DFT results

Task: estimate the r2SCAN+rVV10 result for Rh adatom on freestanding pristine 1H-MoS2 monolayer, biaxially stretched by 6% (at the highest point of the minimum-energy path through the sheet).
Answer: distance from the sheet's mid-plane 0.77 Å, Bader charge of Rh 0.14 e, Hirshfeld moment of Rh 0.06 μB, net spin moment 1 μB, shortest Rh-S distance 2.29 Å and shortest Rh-Mo distance 2.50 Å

Task: estimate the r2SCAN+rVV10 result for one Ru atom on free-standing pristine graphene, at 4% biaxial tension (at the highest point of the minimum-energy path through the sheet).
Answer: distance from the sheet's mid-plane 0.00 Å, Bader charge of Ru 0.85 e, Hirshfeld moment of Ru 0.00 μB, net spin moment 0 μB, shortest Ru-C distance 1.92 Å and deformation energy of the sheet 12.43 eV

Q: What does r2SCAN+rVV10 give for Ru adatom on free-standing single-layer 1H-MoS2 with a 21.8° tilt boundary of 5- and 7-fold rings containing S-S bonds (at its landing site) (remark: this method missed its lab check)?
A: The distance from the sheet's mid-plane is 1.32 Å.

Q: What does r2SCAN+rVV10 give for single Li adatom on suspended monolayer 1H (trigonal prismatic) MoS2 with one Mo site occupied by Nb (at its landing site) (remark: this method missed its lab check)?
A: The distance from the sheet's mid-plane is 3.03 Å.

Q: What does r2SCAN+rVV10 give for a single Cr atom on free-standing graphene with a single C vacancy (biaxial tension, 6%) (at its landing site) (remark: this method missed its lab check)?
A: The distance from the sheet's mid-plane is 0.85 Å.

Task: estimate the r2SCAN+rVV10 result for one C atom on free-standing monolayer h-BN with a divacancy (saddle-point configuration for penetration) (remark: the top is a crossing of two spin states, not a saddle).
Answer: distance from the sheet's mid-plane 0.12 Å, Bader charge of C 0.95 e, magnetic moment in the PAW sphere of C 0.70 μB, shortest distance from the guest C to the sheet's N 1.37 Å, largest displacement of an atom of the sheet 0.29 Å and deformation energy of the sheet 0.33 eV

Q: What does r2SCAN+rVV10 give for one Ga atom on free-standing graphene with a divacancy whose 4 rim atoms are replaced by N and O in turn (at the transition state for passing through)?
A: The distance from the sheet's mid-plane is 0.00 Å, the Bader charge of Ga is 1.77 e, the Hirshfeld moment of Ga is 0.00 μB, the net spin moment is 0 μB, the shortest Ga-N distance is 1.84 Å and the shortest Ga-O distance is 1.94 Å.

Task: estimate the r2SCAN+rVV10 result for a single He atom on freestanding graphene with a pore formed by removing one C₆ ring and replacing the 6 edge atoms with O (at the bottom of the physisorption potential well).
Answer: distance from the sheet's mid-plane 1.75 Å, lateral distance from the defect's centre 0.04 Å, Bader charge of He 0.00 e, shortest distance from the guest He to the sheet's O 3.28 Å, largest displacement of an atom of the sheet 0.00 Å and net spin moment 0.00 μB

Task: estimate the r2SCAN+rVV10 result for Pb single atom on defective free-standing 1H-MoSe2 monolayer with a seven-atom vacancy (1 Mo + its 6 Se neighbours) (at its landing site) (remark: this method missed its lab check).
Answer: distance from the sheet's mid-plane 0.00 Å

Task: estimate the rev-vdW-DF2 result for lone tin adatom on suspended monolayer 1H-TaS2 with a tantalum monovacancy (at its landing site) (remark: the same calculation in r2SCAN+rVV10 missed its lab check).
Answer: distance from the sheet's mid-plane 2.80 Å

Q: What does r2SCAN+rVV10 give for an Mg atom adsorbed on divacancy-defective free-standing graphene (at the highest point of the minimum-energy path through the sheet)?
A: The distance from the sheet's mid-plane is 1.36 Å, the Bader charge of Mg is 1.47 e, the Hirshfeld moment of Mg is 0.00 μB, the net spin moment is 0 μB, the shortest Mg-C distance is 2.19 Å and the deformation energy of the sheet is 0.90 eV.

Q: What does r2SCAN+rVV10 give for an Ag atom adsorbed on divacancy-defective free-standing graphene (at its landing site) (remark: this method missed its lab check)?
A: The distance from the sheet's mid-plane is 1.78 Å.

Q: What does r2SCAN+rVV10 give for Pt adatom on free-standing single-layer 1H-MoS2 with a 21.8° tilt boundary of 5- and 7-fold rings containing S-S bonds (most stable binding configuration)?
A: The distance from the sheet's mid-plane is 0.00 Å, the Bader charge of Pt is -0.09 e, the Hirshfeld moment of Pt is 0.00 μB, the net spin moment is 0 μB, the shortest Pt-S distance is 2.29 Å and the shortest Pt-Mo distance is 2.71 Å.

Q: What does r2SCAN+rVV10 give for isolated V atom on substrate-free 1H-WS2 single layer with a through-thickness S divacancy, one S atom missing from each face at the same lateral site (at its landing site) (remark: this method missed its lab check)?
A: The distance from the sheet's mid-plane is 1.90 Å.

Task: estimate the r2SCAN+rVV10 result for one Kr atom on free-standing monolayer h-BN with a triangular nine-atom hole (six B and three N) whose 9 rim atoms each carry one H (at the bottom of the physisorption potential well).
Answer: distance from the sheet's mid-plane 1.95 Å, lateral distance from the defect's centre 1.10 Å, Bader charge of Kr 0.00 e, shortest distance from the guest Kr to the sheet's H 2.98 Å, shortest distance from the guest Kr to the sheet's N 3.61 Å and largest displacement of an atom of the sheet 0.04 Å

Q: What does r2SCAN+rVV10 give for one Cd atom on free-standing monolayer h-BN with an isolated B vacancy, rim-substituted by 3 O atoms (at its landing site) (remark: this method missed its lab check)?
A: The distance from the sheet's mid-plane is 2.85 Å.